Simulation summary

Compound & Space group & Method & Remark & Highest Γ-point phonon frequency [cm⁻¹] \\
\hline
Ti4GaC2O & P-6m2 & DFT-PBEsol & without LO-TO splitting & 690 \\
Pb4HgSeTe4 & I4mm & PET-OMAD-S (machine-learned potential) & without LO-TO splitting & 115 \\
In4AlP3Sb2 & I-4m2 & MACE-MPA-0 (machine-learned potential) & without LO-TO splitting & 308 \\
Mn3Pt12Cu & P4/mmm & SevenNet-0 (machine-learned potential) & without LO-TO splitting & 182 \\
MgHg5Se2Te4 & P3m1 & DFT-PBEsol & without LO-TO splitting & 260 \\
Pb4GeSe5 & I4 & PET-MAD-S 1.6 (machine-learned potential) & without LO-TO splitting & 173 \\
C5H3Br2N & Fmm2 & BEEF-vdW & without LO-TO splitting & 3182 \\
yttrium scandium gallium nitride (YScGaN3) & Imm2 & PET-MAD-S 1.6+D3(BJ) (machine-learned potential) & without LO-TO splitting & 599 \\